DFT results

At the r²SCAN on r²SCAN+rVV10 geometries level, one H2O molecule in vitreous GeSe2 (lowest-energy site in one cell, centered 2.76 Å from the nearest atom of the pristine glass, shortest contact H–Se 2.35 Å) (remark: not checked against measurements; a learned potential made the glass) shows an energy of solution from the gas phase (negative if energetically favourable) of -0.47 eV.
According to RPBE on r²SCAN geometries, Ir on Ta's site in TaSi2 in P6222 (remark: not checked against measurements) has a dissolution energy of Ir with elemental bulk Ir and Ta as reference states of 1.24 eV.
According to r²SCAN+rVV10, a shorted metal-ferroelectric-metal structure of Pca2_1 Hf0.5Zr0.5O2(001) with Ta-terminated TaN(111) as top and bottom electrodes (8 cation planes thick, ordered alloy, rock-salt TaN strained to fit the film, abrupt single-domain model, polarization counted from cubic fluorite, with 1/2 O added and 1/2 H added for each outermost cation at its top interface, polarized away from the top interface) (remark: the same calculation in HSE06 missed its lab check; an electrode reconstructed) has an n-type SBH (polarization away from the interface) of 0.28 eV, an electron barrier height for polarization directed toward the interface of 1.78 eV, a Schottky barrier for holes ΦBp (P away from the contact) of 4.35 eV and a depth of the valence-band maximum below the electrode Fermi level (P toward the interface) of 2.85 eV.
According to DD-r²SCAN, Si on Al's site next to a vacancy of Al in wurtzite AlN in P63mc (net spin 3 μB at charge +1 and 2 μB at charge 0) (remark: the spin is unsure) has a mass-weighted displacement ΔQ between charge states +1 and 0 of 1.06 amu^½ Å and a largest single-atom relaxation between charge states +1 and 0 of 0.10 Å.
At the r2SCAN level, an In atom (with a share of the trapped electrons; neighbours O at 2.05, 2.23, 2.25 and 2.27 Å; nearest metal Ga at 2.84 Å; 1.78 Å from the defect) at an O vacancy with one H 2.0 Å away (charge -1; as H on metal; the missing O was bonded to 3 In and 1 Ga; the metals nearest to the vacant site are Ga at 1.8 Å, In at 1.8 Å, In at 2.2 Å, In at 2.4 Å and Ga at 3.8 Å) in non-crystalline In–Ga–Zn oxide with [In]:[Ga]:[Zn] = 3:2:1 (remark: a learned potential made the glass; it may ionize in a larger cell; metals trap two of the electrons, and in HSE06 such forms are almost never as stable as charge +1) shows a defect-induced increase in the s-electron population of the atom's sphere of 0.13.
According to r2SCAN, an In atom (bonded to 6 O; 3.90 Å from the defect) at an O vacancy (charge +2; the missing O was bonded to 1 In and 2 Zn; nearest metals In at 2.2 Å, Zn at 2.3 Å, Zn at 2.5 Å, In at 3.2 Å and In at 3.7 Å) in amorphous In-Zn-O with In:Zn = 5:1 (remark: such values missed their lab check, which had only other elements; a learned potential made the glass) has a ¹¹⁵In quadrupolar coupling constant C_Q of 334 MHz and an asymmetry ηQ of the quadrupole coupling tensor of 0.77.
According to r2SCAN, the Al–Si complex (Al_Ga–Si_Ga) in β-gallium oxide (charge +1, at a 6-fold site of Ga and a 4-fold site of Ga, Cs symmetry, local vibrational mode: the 4th highest of 4, mostly of atoms other than the defect's Si and Al) (remark: its lab check passed, but had no case like this; may lie within the host's longitudinal optical band) has an ω_harm of 825 cm^-1.
At the r²SCAN on HSE06 geometries level, Ir on the Al site (Ir_Al) in α-alumina (charge -3, spin 1/2, about C1 symmetry, nucleus: Al with 3 O at 1.79 to 1.81 Å, 2.34 Å from the atom with the most spin) (remark: this charge is never the stable one) shows a N↑ − N↓ in the atom's Voronoi cell of -0.006 electrons.
At the r²SCAN+rVV10//rev-vdW-DF2 level, the reaction OH* → H* + O* on Al/Rh-terminated RhAl(110) precovered with 5.9 Al(CH3) per nm² (lateral cell area: 1.01 nm²) (remark: the same calculation in rev-vdW-DF2 missed its lab check on clean surfaces' barriers; the layer rearranges into a higher form than its reference, and a lower one may exist; only an estimate, as no saddle converged) shows a ΔEa,app (covered − clean), with gas-phase reference states of 0.90 eV.
At the level of a collision-limit estimate on ωB97M-V//PBE0-D3(BJ), the gas-phase reaction TiCl3(OSiMe3) → TiCl3 + OSiMe3 (remark: not checked against measurements; unsure, as CCSD(T) disagrees) shows a log10 of an upper bound on the high-pressure rate constant in s⁻¹ at 200 °C of -29.9, a log10 of an upper bound on the high-pressure rate constant in s⁻¹ at 300 °C of -21.3 and a log10 of an upper bound on the high-pressure rate constant in s⁻¹ at 400 °C of -15.3.
According to TASK, Si on Hf's site near the interface of HfO2/SiO2 on Si(001) (0.2 Å inside a-SiO2, from interface 3, the second interface of SiO2 with HfO2, at a 6-fold O-coordinated site) (remark: one site in one model; shallow levels aren't counted) has a q for all EF within the Si band gap of 0.00 e.
At the RPBE level, a Si dangling bond (backed by three Si, a centre of the Pb family) near the interface of SiO2 on Si0.75Ge0.25(110) with the in-plane lattice parameter of the Si0.75Ge0.25 fixed to that of Si (0.9 Å into the Si0.75Ge0.25 from interface 1, total charge 0, reaction: Si-H → bare Si + H on a nearby anion) (remark: one path at one site in one model; the end is hardly a minimum; the same calculation in HSE06 missed its lab check) shows an activation energy for the reverse reaction, Ea,r of 0.00 eV and a ΔE_rxn of 1.86 eV.
According to ωB97M-V/C-PCM//B3LYP-D4, aqueous Si–Ge hydrolysis (cluster: Si(GeH3)2(OH)-GeH3, model for: SiGe, reagent: H2O, assisting species: H3PO4) (direct mechanism with no adduct intermediate, 3 additional explicit waters, etchant concentration 1 mol/L) (remark: this method missed its lab check; ωB97M-V's barriers for Ge and SiGe are far above those from measured etch rates) has an activation free energy at 25 °C (largest rise from the reactants or any earlier minimum) of 104.2 kJ mol⁻¹ and a log10(k_Eyring/s⁻¹) per bond at 25 °C with 1 mol/L etchant of -5.5.
According to rev-vdW-DF2 with HSE06 band edges, Cu on the Zr site (Cu_Zr) in HZO in Cmmm, #65 (μi = μi(pure element) for every species) (remark: not checked against measurements) has a formation energy for EF in the middle of the band gap of 9.09 eV and a most stable charge state with the Fermi level at midgap of -2 e.
According to r²SCAN+rVV10, polar orthorhombic (Pca21) HfO2 with Sr on 6.25% of the cation sites and Nb on 12.5% of the cation sites (stress-free, one quasi-random Hf26Nb4Sr2O64 cell) has a mean static k value at fixed strain of 25.1, an ε11^S (static, a = long axis) of 21.1, a static dielectric constant along b at fixed strain of 28.7 and a static k value along the polar c axis at fixed strain of 25.3.
At the LAK on r²SCAN geometries level, a Ga atom (with a share of the trapped electrons; neighbours O at 1.86, 1.88 and 1.89 Å; nearest metal Zn at 2.45 Å; 1.65 Å from the defect) at an O vacancy (charge 0; the missing O was bonded to 2 In, 1 Ga and 1 Zn; nearest metals Zn at 1.6 Å, Ga at 1.7 Å, In at 2.4 Å, In at 2.6 Å and In at 3.5 Å) in non-crystalline In–Ga–Zn oxide with [In]:[Ga]:[Zn] = 2:3:1 (remark: such values missed their lab check; a learned potential made the glass; the sign means little, as η is near 1) shows a NQCC C_Q for Ga-71 of -7.2 MHz and an asymmetry ηQ of the quadrupole coupling tensor of 0.81.